Calculated properties

| Formula | Case | Method | Si-Cl WBO (bond to leaving group) | IAO atomic charge at the Si centre [e] | IAO charge on the leaving Cl [e] | Wiberg index for the partially formed Si-O bond |
|---|---|---|---|---|---|---|
| the transition state in the aqueous cleavage of the Si-Cl bond of Si(OSiH3)2(OH)-Cl (a cluster model of SiO2 with leftover Cl) by OH⁻ | 3 further explicit waters, etchant at 1 mol/L, direct path with no adduct; at this point: Si-O forms, Si-Cl breaks and 3 H transfers | ωB97M-V/SMD//B3LYP-D4 | 0.52 | 1.74 | -0.56 | 0.26 |